First-principles data

Compound & Symmetry & Case & Method & Remark & Result \\
\hline
β-silicon nitride & - & Si monovacancy next to the H interstitial (V_Si–H_i), total magnetic moment 0 μB for q = -1 and 1 μB for q = -2, metastable configuration at q = -1 & DFT-r2SCAN & a lower electronic state was found; one charge is never the lowest (negative U); such energies were too low in their lab check & vertical emission energy if radiative (electron capture at charge -1) 4.08 eV; vertical photoionization energy (electron release from charge -2) 4.65 eV; vertical emission energy if radiative (hole capture at charge -2) 0.34 eV; vertical photoionization energy (hole release from charge -1) 0.91 eV \\
IGZO (InGaZnO4) & No. 10 & F-on-O substitution next to the F interstitial (F_O–F_i), cation-ordered structure, O site coordinated by 2 Ga + 2 Zn, average distance 1.99 Å, total magnetic moment 2 μB for q = +2 and 1 μB for q = +1, metastable configuration for q = +1 & DFT-HSE06 & such energies were too low in their lab check & vertical emission energy if radiative (electron capture at charge +2) 1.66 eV; vertical photoionization energy (hole release from charge +2) 1.36 eV \\
monoclinic hafnia & - & Ti-on-Hf substitution next to the N interstitial (Ti_Hf–N_i), total magnetic moment 0 μB for q = +1 and 1 μB for q = 0, metastable configuration at q = +1 & DD-r²SCAN & a lower electronic state was found; one charge is never the lowest (negative U); the host also self-traps holes; such values missed their lab check & vertical emission energy if radiative (hole capture at charge 0) 0.73 eV; vertical photoionization energy (hole release from charge +1) 3.37 eV \\
4H-SiC & P63mc & vanadium (V, which isn't a vacancy) on Si's site next to a vacancy of C, on the hexagonal site of C and the quasi-cubic site of Si, net spin 1 μB at charge +2 and 2 μB at charge +1, in a metastable form at charge +1 & DD-r²SCAN & such values missed their lab check & vertical emission energy if radiative (electron capture at charge +2) 2.62 eV; vertical photoionization energy (electron release from charge +1) 3.39 eV; vertical emission energy if radiative (hole capture at charge +1) 0.11 eV; vertical photoionization energy (hole release from charge +2) 0.88 eV \\
HZO (HfZrO4) & No. 7 & Ta-on-Hf substitution (Ta_Hf), net spin moment: 2 μB for charge -1, 1 μB for charge -2 & HISS & one charge is never the lowest (negative U); the host also self-traps holes; such values missed their lab check & vertical emission energy if radiative (hole capture at charge -2) 4.37 eV \\
diamond cubic silicon & - & Bi on a lattice site next to the Cl interstitial (Bi_Si–Cl_i), net spin moment: 1 μB for charge +1, 0 μB for charge 0 & HISS & it has rearranged away from the named sites; one charge is never the lowest (negative U); the pair isn't bound at some charges; such values missed their lab check & vertical emission energy if radiative (electron capture at charge +1) 0.60 eV; vertical photoionization energy (electron release from charge 0) 0.91 eV; vertical emission energy if radiative (hole capture at charge 0) 0.51 eV; vertical photoionization energy (hole release from charge +1) 0.82 eV \\
rhombohedral LaAlO3 & R-3c & Mg on Al's site, net spin 3 μB at charge +2 and 2 μB at charge +1 & DD-r²SCAN & such values missed their lab check & vertical emission energy if radiative (electron capture at charge +2) 4.30 eV; vertical photoionization energy (hole release from charge +2) 1.94 eV \\
monoclinic zirconium dioxide & No. 14 & C interstitial (C_i), net spin moment: 0 μB for charge +2, 1 μB for charge +1 & DFT-r2SCAN & one charge is never the lowest (negative U); the host also self-traps holes; such energies were too low in their lab check & vertical emission energy if radiative (hole capture at charge +1) 1.33 eV; vertical photoionization energy (hole release from charge +2) 3.94 eV \\